Computed values

anatase TiO2 (I41/amd) with Si on 1.56% of the Ti sites (4.6×10²⁰ cm⁻³), periodic array of neutral dopants, at the undoped r2SCAN lattice, no spin-orbit coupling by LAK on r²SCAN geometries (remark: not checked against measurements) -> number of free carriers per dopant in the host's bands 0.00
[Ru(C$_{2}$H$_{3}$O$_{2}$)$_{2}$(H$_{2}$O)$_{4}$]⁰(aq), octahedral, singlet, ligand bound by 2 carboxyl O; ligand, in any protonation state: acetate by ωB97M-V/SMD//B3LYP-D4 with 12 explicit outer waters -> total intrinsic atomic orbital charge on the outer waters -0.07 e
one S atom on free-standing graphene with a trivacancy by rev-vdW-DF2 on r²SCAN+rVV10 geometries (remark: r2SCAN+rVV10 missed the one such barrier measured; bonds of the sheet break open; only between two bound sites, not for getting free; the top is a crossing of two spin states, not a saddle; leaving the opening costs more; partly strain, at r2SCAN+rVV10's lattice constant) -> barrier to pass through the sheet from where it lands 0.63 eV
hydroxylated h-La$_{2}$O$_{3}$(0001) with 10.0 OH nm⁻², B atom (in B2H6; bonded to 3 H, and to O of the surface) of reacted B2H6 (rearranged), at a coverage of 0.83/nm² by r²SCAN ΔSCF on r²SCAN+rVV10 geometries (remark: not checked against measurements; one of several forms of this termination; the surface is metastable, as it has a lower form; other products may be lower) -> initial-state part of the B 1s shift (relative to B bonded to 4 H and B in gaseous B2H6) -1.21 eV